Calculated properties

compound, space group, case, functional, remark, result, experimental value
VCu2CaS4, I-42m, at 3 gigapascals, r²SCAN, -, crystallographic density D_x 3.675 g/cm³; average nearest-neighbor distance 2.290 Å; V-site bond length averaged over the 4 nearest neighbours 2.207 Å, -
CrV2MoN4, P-3m1, P-3m1 order with 18% unlike pairs, r²SCAN, -, crystallographic density D_x 7.225 g/cm³; average nearest-neighbor distance 2.062 Å, -
Co2Au2TeO6, C2/m, -, r²SCAN, -, crystallographic density D_x 8.004 g/cm³; average nearest-neighbor distance 1.987 Å; a 5.348 Å; b lattice parameter 9.277 Å, -
MoCo3Nb2, R-3m, -, r²SCAN, -, crystallographic density D_x 9.357 g/cm³; average nearest-neighbor distance 2.548 Å; a 4.909 Å; unit-cell parameter c 11.70 Å; Co-site bond length averaged over the 6 nearest neighbours 2.440 Å, -
Pd2PtFe2Mn, P2/m, -, GGA-PBEsol, not the ground state, crystallographic density D_x 11.74 g/cm³; average nearest-neighbor distance 2.610 Å; a 4.558 Å; b lattice parameter 2.731 Å; unit-cell parameter c 6.536 Å; lattice parameter β (conventional cell) 92.68 °, -
GaB3N2Sb2, Pm, -, rev-vdW-DF2, -, crystallographic density D_x 5.349 g/cm³; average nearest-neighbor distance 1.763 Å; a 4.721 Å; b lattice parameter 2.906 Å; unit-cell parameter c 8.457 Å; lattice parameter β (conventional cell) 90.36 °, -
AuSr2AsO6, C2/m, -, r²SCAN, -, crystallographic density D_x 6.810 g/cm³; average nearest-neighbor distance 1.990 Å; a 10.61 Å; b lattice parameter 5.293 Å; unit-cell parameter c 5.061 Å; lattice parameter β (conventional cell) 111.3 °, -
GaScY2N4, I-4m2, -, r²SCAN, -, crystallographic density D_x 5.666 g/cm³; average nearest-neighbor distance 2.211 Å; a 4.744 Å; unit-cell parameter c 9.077 Å; Ga-site bond length averaged over the 2 nearest neighbours 2.138 Å, -
Al2RuCo3, Cm, -, GGA-PBEsol, -, crystallographic density D_x 7.836 g/cm³; average nearest-neighbor distance 2.446 Å; a 10.58 Å; b lattice parameter 2.648 Å; unit-cell parameter c 5.131 Å; lattice parameter β (conventional cell) 101.9 °, -
Pt3Pd4, Imm2, -, GGA-PBEsol, -, crystallographic density D_x 16.30 g/cm³; average nearest-neighbor distance 2.739 Å; a 2.745 Å; b lattice parameter 3.896 Å; unit-cell parameter c 19.25 Å; Pd-site bond length averaged over the 12 nearest neighbours 2.749 Å, -
ZnCaOS, Cmc2_1, -, r²SCAN, -, crystallographic density D_x 3.675 g/cm³; average nearest-neighbor distance 2.111 Å; a 3.758 Å; b lattice parameter 6.503 Å; unit-cell parameter c 11.36 Å; average distance from the Zn site to its first coordination shell 1.903 Å, "ZnCaOS (hexagonal, P63mc): density 3.66 g/cm³ (calculated from lattice parameters)"
In2Ir3Sc2, R3m, -, r²SCAN, -, crystallographic density D_x 11.50 g/cm³; average nearest-neighbor distance 2.723 Å; a 4.544 Å; unit-cell parameter c 21.71 Å; average distance from the In site to its first coordination shell 2.895 Å, -